First-principles data

formula	functional	result
In substituting for Si in plane 3 (site 4, 4 Si neighbors) at the a-Ti0.62Si0.38/Si interface, sample 2	HSE06 + spin-orbit coupling	E_seg relative to the bulk -1.17 eV; change in n-type Schottky barrier height 0.263 eV
Ga for Ge in plane 1 (site 4, with 2 Ti, 1 Ge and 2 Si as neighbours) at a contact of amorphous Ti0.33(Si,Ge)0.67 on Si0.5Ge0.5, sample 4	r²SCAN (VASP, relaxed)	E_seg relative to the bulk -0.287 eV; change in n-type Schottky barrier height 0.111 eV; dopant-induced volume change -0.144 Å^3